First-principles data

Within r2SCAN meta-GGA, Ta6VAl (Pm-3) is found to have a cell volume per atom of 17.3 Å^3/atom.

Within r2SCAN meta-GGA, LaFe2Al9 (I41/amd, tetragonal) is found to have a cell volume per atom of 16.2 Å^3/atom.

FrLaZnTe3 (Cmcm, orthorhombic) was studied in r²SCAN+rVV10, where its cell volume per atom equals 39.1 Å^3/atom.

Within r²SCAN+rVV10, C17H15NS (P21, monoclinic) is found to have a cell volume per atom of 9.6 Å^3/atom.

Within r2SCAN meta-GGA, Ag3NiSb3S8 (R-3m, rhombohedral) is found to have a cell volume per atom of 20.7 Å^3/atom.

Ca3Zn4Ge4 (Immm) was studied in r2SCAN meta-GGA, where its cell volume per atom equals 20.4 Å^3/atom.

Within r2SCAN meta-GGA, Y4RuAl12 (Im-3m) is found to have a cell volume per atom of 18.8 Å^3/atom.

Within r2SCAN meta-GGA, Ca3Co2Ge7 (Cmmm, orthorhombic) is found to have a cell volume per atom of 18.6 Å^3/atom.

Within r2SCAN meta-GGA, Ag3Rh2NpS6 (C2/m, monoclinic) is found to have a cell volume per atom of 18.3 Å^3/atom.

Within r²SCAN+U, K3Mg2NiF9 (P-3m1) is found to have a cell volume per atom of 12.7 Å^3/atom.

La2Pd4ZnAs3 (P-4m2, tetragonal) was studied in r2SCAN meta-GGA, where its cell volume per atom equals 19.4 Å^3/atom.

Na9FeMo6O24 (R-3, rhombohedral) was studied in r²SCAN+U, where its cell volume per atom equals 15.0 Å^3/atom.